DFT results

According to r2SCAN meta-GGA, Au₆InSn in Fm3̄m has a calculated band gap of 0.00 eV.
According to HSEsol, SrMg₂Ag₃ in P6/mmm has a calculated band gap of 0.00 eV.
According to PET-OMAD-S (machine-learned potential), SrMgAg₂Zn₂ in P3̄m1 (remark: without LO-TO splitting) has a highest zone-center phonon frequency of 211 cm⁻¹.
According to r2SCAN meta-GGA, LiNbO3-type LiTaO₃ (remark: without LO-TO splitting) has a highest zone-center phonon frequency of 918 cm⁻¹.
According to DFT (PBEsol), HfSc2Cu3Al6 in C2/m has a formation energy of -0.38 eV per atom.
According to PET-OMat-S (machine-learned potential), CoNi₃Te₈ in R3̄ has a bulk modulus of 83 GPa.
At the HSE06 hybrid DFT level, Ti₃Sn in P4/mmm shows a calculated band gap of 0.00 eV.
At the OFR2 level, GeSi₇C₂ in R3m (under biaxial strain of -2% in the (0001) plane) shows a density of states within about 0.2 eV of the Fermi level of 0.108 states/eV per atom, an energy relative to the unstrained cell of 9.398 meV/atom and a mean in-plane stress, positive in tension of -4.028 GPa.